First-principles data

DFT (r2SCAN) predicts that H interstitial in amorphous In-Hf-Zn-O (In:Hf:Zn = 3:1:2) (-1 charge state, OH with O bonded to Zn (2.09 Å) and In×2 (2.16/2.19 Å), d(H···O) = 1.58 Å to the next O) (remark: a learned potential made the glass; this method's wavenumbers just missed their lab check) has an O-H stretching frequency in the harmonic approximation of 2986 cm⁻¹, an O–H bond length of 0.998 Å and a Bader net charge on hydrogen of 0.62 e.

DFT (r2SCAN) predicts that hydrogen interstitial (H_i) in amorphous In-Si oxide with In:Si = 5:1 (defect charge -1, hydroxyl bridging Si and In via its O, with bonds of 1.68 and 2.30 Å respectively, H to next O 2.1 Å) (remark: a learned potential made the glass; this method's wavenumbers just missed their lab check) has an O-H stretching frequency in the harmonic approximation of 3499 cm⁻¹, an O–H bond length of 0.978 Å and a Bader net charge on hydrogen of 0.64 e.

DFT (r2SCAN) gives H interstitial in amorphous In-Ga-Mg-O (In:Ga:Mg = 1:1:1) (defect charge -1, hydroxyl bridging Mg and In via its O, with bonds of 2.00 and 2.20 Å respectively, H to next O 1.84 Å) (remark: a learned potential made the glass; this method's wavenumbers just missed their lab check) an O-H stretching frequency in the harmonic approximation of 3443 cm⁻¹, an O–H bond length of 0.978 Å and a Bader net charge on hydrogen of 0.60 e.

DFT (r2SCAN) predicts that hydrogen interstitial (H_i) in amorphous In-Ta oxide with In:Ta = 5:1 (charge -1 (hydroxyl), O–In bond lengths 2.13, 2.22 and 2.36 Å, H to next O 1.58 Å) (remark: a learned potential made the glass; this method's wavenumbers just missed their lab check) has an O-H stretching frequency in the harmonic approximation of 3060 cm⁻¹, an O–H bond length of 0.995 Å and a Bader net charge on hydrogen of 0.62 e.

DFT (r2SCAN) gives H interstitial in amorphous In-Sn-Zn-O (In:Sn:Zn = 3:1:2) (q = +1, O–H configuration, O bonds to Zn/Sn/In of 2.12/2.17/2.38 Å, second-shortest H–O distance 2.17 Å) (remark: a learned potential made the glass; this method's wavenumbers just missed their lab check) an O-H stretching frequency in the harmonic approximation of 3646 cm⁻¹, an O–H bond length of 0.972 Å and a Bader net charge on hydrogen of 0.58 e.

DFT (r2SCAN) predicts that hydrogen interstitial (H_i) in amorphous In-Y oxide with In:Y = 5:1 (defect charge -1, hydroxyl bridging In and Y via its O, with bonds of 2.14 and 2.24 Å respectively, H to next O 2.09 Å) (remark: a learned potential made the glass; this method's wavenumbers just missed their lab check) has an O-H stretching frequency in the harmonic approximation of 3653 cm⁻¹, an O–H bond length of 0.969 Å and a Bader net charge on hydrogen of 0.57 e.